Computed values

According to HSE, a neutral aluminum monovacancy (VAl) (site 2 of 3) in orthorhombic In$_3$GaAl$_3$As$_7$ (space group Imm2, orthorhombic) (28-atom cell, from the pure elements) (remark: doubtful: it includes the strain energy of another functional's geometry) has an E$_f$ of 4.7 eV.
According to N12, a neutral missing Ce atom (v_Ce) in CeCo3B2 (space group P6/mmm) (36-atom cell, from the pure elements) (remark: doubtful: it includes the strain energy of another functional's geometry) has an E$_f$ of 3.6 eV.
According to r²SCAN, a neutral gallium antisite on the arsenic site (GaAs) (next to 4 Ga) in triclinic Ga$_3$BNAs$_3$ (space group P1, triclinic) (32-atom cell, from the pure elements) has an E$_f$ of 1.8 eV.
At the r2SCAN+SOC level, a neutral lanthanum monovacancy (VLa) in rhombohedral Ca$_3$La$_2$ (space group R$\bar{3}$m, rhombohedral) (35-atom cell, Ca-rich) (remark: doubtful: it includes the strain energy of another functional's geometry) shows an E$_f$ of 1.8 eV.